According to r2SCAN, Co2BeSi (Fm-3m) has a cell volume per atom of 9.4 Å³/atom. According to r2SCAN, Be2N3V (Cc, monoclinic) has a cell volume per atom of 8.7 Å³/atom.